Calculated properties

orthorhombic intermetallic YAuAl₃ in No. 62 was studied in r2SCAN meta-GGA, where its ρλ product along the least favorable axis equals 44.9 ×10⁻¹⁶ Ω m².
MnRh4Al3 in Pmmm was studied in r2SCAN meta-GGA, where its ρλ product along the least favorable axis equals 29.3 ×10⁻¹⁶ Ω m² and its current spin polarization equals 9 %.
Ta3V2W3 in Immm was studied in r2SCAN meta-GGA, where its ρλ product along the least favorable axis equals 13.5 ×10⁻¹⁶ Ω m².
Ag2Au4Sn3 in C2/m was studied in r2SCAN meta-GGA, where its ρλ product along the least favorable axis equals 25.9 ×10⁻¹⁶ Ω m².
Within r2SCAN meta-GGA, orthorhombic barium gold germanide BaAu₇Ge₂ in No. 65 is found to have a ρλ product along the least favorable axis of 26.2 ×10⁻¹⁶ Ω m².
Within r2SCAN meta-GGA, orthorhombic calcium copper germanide Ca₃Cu₂Ge₂ in No. 57 is found to have a ρλ product along the least favorable axis of 598 ×10⁻¹⁶ Ω m².
Ru4RhAl5 in P4/mmm was studied in r2SCAN meta-GGA, where its ρλ product along the least favorable axis equals 12.4 ×10⁻¹⁶ Ω m².
Within r2SCAN meta-GGA, ScPdAg2 in Pmmn is found to have a ρλ product along the least favorable axis of 19.4 ×10⁻¹⁶ Ω m².
Ta4MoAs4 in I4/m was studied in r2SCAN meta-GGA, where its ρλ product along the least favorable axis equals 33.5 ×10⁻¹⁶ Ω m².
Within r2SCAN meta-GGA, YSc3Ga2 in Pmc21 is found to have a ρλ product along the least favorable axis of 48.9 ×10⁻¹⁶ Ω m² and a current spin polarization of 36 %.
tetragonal cobalt nickel germanide Co₄Ni₁₅Ge in No. 123 was studied in r2SCAN meta-GGA, where its ρλ product along the least favorable axis equals 15.6 ×10⁻¹⁶ Ω m² and its current spin polarization equals 56 %.
hexagonal hafnium gold carbide Hf₂AuC in No. 194 was studied in r2SCAN meta-GGA, where its ρλ product along the least favorable axis equals 15.0 ×10⁻¹⁶ Ω m².
Within r2SCAN meta-GGA, orthorhombic intermetallic Ba₃Al in No. 63 is found to have a ρλ product along the least favorable axis of 114 ×10⁻¹⁶ Ω m².
Within r2SCAN meta-GGA, tetragonal lanthanum ruthenium iridium phosphide LaRuIrP₂ in No. 119 is found to have a ρλ product along the least favorable axis of 20.6 ×10⁻¹⁶ Ω m².
orthorhombic intermetallic Sr₄Pd₃Au in No. 25 was studied in r2SCAN meta-GGA, where its ρλ product along the least favorable axis equals 31.9 ×10⁻¹⁶ Ω m².
Pd2Bi in Cmc21 was studied in r2SCAN meta-GGA, where its ρλ product along the least favorable axis equals 29.9 ×10⁻¹⁶ Ω m².
orthorhombic intermetallic Y₃CuZn in No. 63 was studied in r2SCAN meta-GGA, where its ρλ product along the least favorable axis equals 57.5 ×10⁻¹⁶ Ω m².
Within r2SCAN meta-GGA, orthorhombic intermetallic Ca₂NiIrSn₄ in No. 38 is found to have a ρλ product along the least favorable axis of 24.0 ×10⁻¹⁶ Ω m².
Within r2SCAN meta-GGA, orthorhombic intermetallic Hf₃Zr₂Rh₃ in No. 71 is found to have a ρλ product along the least favorable axis of 31.3 ×10⁻¹⁶ Ω m².
rhombohedral As₈Se₃ in No. 166 was studied in r2SCAN+rVV10, where its ρλ product along the least favorable axis equals 128 ×10⁻¹⁶ Ω m².
Within r2SCAN meta-GGA, orthorhombic intermetallic Sc₂Pd₅Pt in No. 55 is found to have a ρλ product along the least favorable axis of 14.1 ×10⁻¹⁶ Ω m².
SrLaPd in C2/m was studied in r2SCAN meta-GGA, where its ρλ product along the least favorable axis equals 46.0 ×10⁻¹⁶ Ω m².
Sr3CaLa2Te6 in C2/m was studied in r2SCAN+rVV10, where its ρλ product along the least favorable axis equals 42.4 ×10⁻¹⁶ Ω m².
Within r2SCAN meta-GGA, CeNi2Sn2 in P4/nmm is found to have a ρλ product along the least favorable axis of 20.3 ×10⁻¹⁶ Ω m².
Within r2SCAN meta-GGA, orthorhombic intermetallic Ni₄PdPt₅ in No. 47 is found to have a ρλ product along the least favorable axis of 9.79 ×10⁻¹⁶ Ω m² and a current spin polarization of 27 %.
Fe14GaAl in Cmmm was studied in r2SCAN meta-GGA, where its ρλ product along the least favorable axis equals 13.2 ×10⁻¹⁶ Ω m² and its current spin polarization equals 65 %.
tetragonal intermetallic HfGa₂Al in No. 139 was studied in r2SCAN meta-GGA, where its ρλ product along the least favorable axis equals 15.3 ×10⁻¹⁶ Ω m².
Within r2SCAN meta-GGA, orthorhombic intermetallic ScMg₂In₄ in No. 65 is found to have a ρλ product along the least favorable axis of 20.9 ×10⁻¹⁶ Ω m².
orthorhombic intermetallic MgAgZnGa₂ in No. 63 was studied in r2SCAN meta-GGA, where its ρλ product along the least favorable axis equals 16.1 ×10⁻¹⁶ Ω m².
BaFe3As3 in P21/m was studied in r2SCAN meta-GGA, where its ρλ product along the least favorable axis equals 174 ×10⁻¹⁶ Ω m² and its current spin polarization equals 39 %.
Within r2SCAN meta-GGA, tetragonal zirconium osmium silicide Zr₂OsSi₂ in No. 127 is found to have a ρλ product along the least favorable axis of 50.0 ×10⁻¹⁶ Ω m².
Zr6BBi2 in P-62m was studied in r2SCAN meta-GGA, where its ρλ product along the least favorable axis equals 115 ×10⁻¹⁶ Ω m².